DFT results

RbLiS [P4/nmm]; PBEsol+D3(BJ); hole effective mass (harmonic mean over directions) 0.999 m₀
HfZrO4 [P-4m2], +1.6% [110] uniaxial strain, lateral dimensions fixed; PBE (remark: doubtful); hole effective mass (harmonic mean over directions) 1.515 m₀
Al4PAs3 [Amm2]; PBEsol+D3(BJ); hole effective mass (harmonic mean over directions) 0.264 m₀; arithmetic mean of the Voigt and Reuss shear moduli 41.08 GPa; Hill Young's modulus EH 105.3 GPa; νH 0.281; Vickers hardness (empirical model) 6.204 GPa
Zn2HgS3 [P3m1]; PBE; hole effective mass (harmonic mean over directions) 0.329 m₀
CaSn3O4 [Cm], at 2 GPa; rev-vdW-DF2 (remark: doubtful); hole effective mass (harmonic mean over directions) 1.109 m₀
RbInSiO4 [P63]; LDA (remark: doubtful); hole effective mass (harmonic mean over directions) 4.206 m₀
Mg2Zn3O5 [C2/m]; PBE (remark: doubtful); hole effective mass (harmonic mean over directions) 1.091 m₀
WMoTe4 [Pmmn], -0.75% uniaxial strain along [001]; LDA (remark: doubtful); hole effective mass (harmonic mean over directions) 1.328 m₀
Na2Li2OS [R3m]; PBEsol (remark: doubtful); hole effective mass (harmonic mean over directions) 0.895 m₀
GeSi5 [Pmma], at 4.5 GPa; AM05; hole effective mass (harmonic mean over directions) 0.208 m₀
AgCu5Cl6 [P3m1]; GFN1-xTB (tight binding); hole effective mass (harmonic mean over directions) 2.636 m₀
Cd2ZnS3 [I-4m2], +1% uniaxial strain parallel to [100]; LDA; hole effective mass (harmonic mean over directions) 0.317 m₀; total energy per atom referenced to zero strain 0.453 meV per atom; uniaxial tensile stress (negative in compression) 0.658 GPa
AlInGa2O6 [P-3m1]; PBEsol; hole effective mass (harmonic mean over directions) 1.638 m₀
CsRbTiCl6 [F-43m]; rSCAN (remark: doubtful); hole effective mass (harmonic mean over directions) 1.712 m₀
La2CrO6 [I-42m], -1.5% biaxial strain in the (001) plane; PBEsol (remark: doubtful); hole effective mass (harmonic mean over directions) 2.467 m₀
AlBN2 [R3m], biaxially strained by -2% in the (0001) plane; WC (remark: doubtful); hole effective mass (harmonic mean over directions) 0.712 m₀
Ba2LaNbO6 [C2/m], -0.75% biaxial strain in the (010) plane; PBEsol (remark: doubtful); hole effective mass (harmonic mean over directions) 1.383 m₀
Zn3S2Se [P3m1]; PBEsol; hole effective mass (harmonic mean over directions) 0.352 m₀
KNa2AsO4 [I-42m]; PBE+D3(BJ) (remark: doubtful); hole effective mass (harmonic mean over directions) 4.355 m₀
Sn3SiO8 [Immm], biaxially strained by +0.75% in the (001) plane; rSCAN; hole effective mass (harmonic mean over directions) 1.437 m₀
WMoS4 [P-6m2], biaxially strained by +3% in the (0001) plane; optB88-vdW; hole effective mass (harmonic mean over directions) 0.575 m₀
Ga4SeS3 [Pm]; PBE; hole effective mass (harmonic mean over directions) 0.586 m₀
HfZr2GeO8 [P-4m2], at 2.5 gigapascals; PBE; hole effective mass (harmonic mean over directions) 1.399 m₀
La3LiAu2O6 [C2/m]; PBEsol (remark: doubtful); hole effective mass (harmonic mean over directions) 1.681 m₀